Q: What does MACE-MPA-0 (machine-learned potential) give for NbW3Si8 [Cmmm] (-1% uniaxial strain along [010])?
A: The ΔE vs. the undeformed cell is 2.477 meV per atom and the uniaxial tensile stress (negative in compression) is -5.797 GPa.

Task: estimate the EAM (force field) result for ZrCu [Pm-3m] (+1.5% biaxial strain in the (001) plane).
Answer: ΔE vs. the undeformed cell 2.196 meV per atom and mean in-plane stress σ∥ (positive = tensile) 1.410 GPa

Task: estimate the PBE result for 2H-SiC [P63mc] (-3% uniaxial strain along [1-100]).
Answer: ΔE vs. the undeformed cell 14.31 meV per atom and uniaxial tensile stress (negative in compression) -14.55 GPa

Q: What does PET-OMAD-S (machine-learned potential) give for delta-molybdenum mononitride [P6_3mc] (+6.75% shear strain between [0001] and [1-100])?
A: The ΔE vs. the undeformed cell is 36.47 meV per atom and the shear stress is 18.25 GPa.

Q: What does PET-MAD-S 1.6 (machine-learned potential) give for Ga2Al5P2As5 [R3m] (-4.5% uniaxial strain along [1-100])?
A: The ΔE vs. the undeformed cell is 15.85 meV per atom and the uniaxial tensile stress (negative in compression) is -5.047 GPa.

Q: What does SevenNet-l3i5 (machine-learned potential) give for MoSnO4 [Cmmm] (+1.2% shear strain between [010] and [100])?
A: The ΔE vs. the undeformed cell is 0.177 meV per atom and the shear stress is 0.386 GPa.

Task: estimate the PET-OMat-S (machine-learned potential) result for Sn4Si4C5Ge3 [Pm] (-0.75% biaxial strain in the (100) plane).
Answer: ΔE vs. the undeformed cell 1.016 meV per atom and mean in-plane stress σ∥ (positive = tensile) -1.382 GPa

Task: estimate the PBEsol result for BaCaTiO4 [I4mm] (+1.6% biaxial strain in the (100) plane).
Answer: ΔE vs. the undeformed cell 4.120 meV per atom and mean in-plane stress σ∥ (positive = tensile) 3.052 GPa

Q: What does LDA give for Na2HgO2 [I4/mmm] (+2.4% shear strain between [100] and [001])?
A: The ΔE vs. the undeformed cell is 0.179 meV per atom and the shear stress is 0.256 GPa.

Q: What does PET-MAD-S 1.6+D3(BJ) (machine-learned potential) give for Hf4SSe6Te [Pm] (+2.4% biaxial strain in the (001) plane)?
A: The ΔE vs. the undeformed cell is 11.27 meV per atom and the mean in-plane stress σ∥ (positive = tensile) is 2.802 GPa.

Q: What does PET-OMat-S (machine-learned potential) give for a freestanding sheet of ordered W0.5Mo0.5Te2 (+1.6% biaxial strain in its plane)?
A: The ΔE vs. the undeformed cell is 6.075 meV per atom and the average in-plane stress σ2D (+ tensile, − compressive) is 1.598 N/m.

Q: What does MACE-MPA-0 (machine-learned potential) give for Cd2SeS [Pmn21] (+0.5% biaxial strain in the (001) plane)?
A: The ΔE vs. the undeformed cell is 0.149 meV per atom and the mean in-plane stress σ∥ (positive = tensile) is 0.168 GPa.

Q: What does PET-MAD-S 1.6 (machine-learned potential) give for copper antimony disulfide [Pnma] (+1.8% shear strain between [100] and [001])?
A: The ΔE vs. the undeformed cell is 0.412 meV per atom and the shear stress is 0.371 GPa.

Task: estimate the PBE result for ordered Sn0.4Ge0.6Te [C2/m] (+2.4% shear strain between [100] and [010]).
Answer: ΔE vs. the undeformed cell 3.028 meV per atom and shear stress 1.393 GPa

Task: estimate the PBE result for Cu3TeS3Cl [R3m] (-1.6% biaxial strain in the (10-10) plane).
Answer: ΔE vs. the undeformed cell 3.350 meV per atom and mean in-plane stress σ∥ (positive = tensile) -1.528 GPa

Q: What does EAM (force field) give for ordered W0.5Mo0.5Co3 [P-6m2] (-1% uniaxial strain along [11-20])?
A: The ΔE vs. the undeformed cell is -22.47 meV per atom and the uniaxial tensile stress (negative in compression) is 9.343 GPa.

Q: What does bond-order (force field) give for CdZnTe2 [P3m1] (+3% biaxial strain in the (0001) plane)?
A: The ΔE vs. the undeformed cell is 14.92 meV per atom and the mean in-plane stress σ∥ (positive = tensile) is 2.472 GPa.

Q: What does GFN1-xTB (tight binding) give for Sn4PbGe3 [Pm] (+0.75% shear strain between [010] and [001])?
A: The ΔE vs. the undeformed cell is 0.080 meV per atom and the shear stress is 0.109 GPa.

Q: What does PET-OMat-S (machine-learned potential) give for baddeleyite-type TiO2 [P21/c] (+1.6% biaxial strain in the (001) plane, other dimensions held)?
A: The ΔE vs. the undeformed cell is 5.874 meV per atom and the mean in-plane stress σ∥ (positive = tensile) is 5.342 GPa.

Task: estimate the PBEsol result for TaNb5AsP5 [Cm] (+1.5% biaxial strain in the (010) plane).
Answer: ΔE vs. the undeformed cell 6.901 meV per atom and mean in-plane stress σ∥ (positive = tensile) 4.706 GPa

Task: estimate the PET-OMat-S+D3(BJ) (machine-learned potential) result for ZrMo2O8 [P-3m1] (+0.75% biaxial strain in the (0001) plane).
Answer: ΔE vs. the undeformed cell 0.201 meV per atom and mean in-plane stress σ∥ (positive = tensile) 0.560 GPa

Q: What does MACE-MPA-0 (machine-learned potential) give for rutile HfO2 [P42/mnm] (+1.2% biaxial strain in the (001) plane)?
A: The ΔE vs. the undeformed cell is 3.887 meV per atom and the mean in-plane stress σ∥ (positive = tensile) is 4.016 GPa.

Q: What does MACE-MPA-0 (machine-learned potential) give for TaNb2C3 [P-3m1] (-0.8% biaxial strain in the (0001) plane)?
A: The ΔE vs. the undeformed cell is 2.728 meV per atom and the mean in-plane stress σ∥ (positive = tensile) is -4.837 GPa.

Task: estimate the MACE-MPA-0 (machine-learned potential) result for ordered ScIn0.5Ga0.5O3 [Cm] (-0.75% uniaxial strain along [010]).
Answer: ΔE vs. the undeformed cell 0.314 meV per atom and uniaxial tensile stress (negative in compression) -1.036 GPa